Simulation summary

Task: estimate the HSE03+SOC result for tetragonal Ag2FLiO4S [P-42m] (remark: doubtful: the cell and its end members may not have kept one structure).
Answer: energy relative to the composition-weighted average of Ag3SO4F and Li3SO4F in their P-43m forms 26.84 meV/atom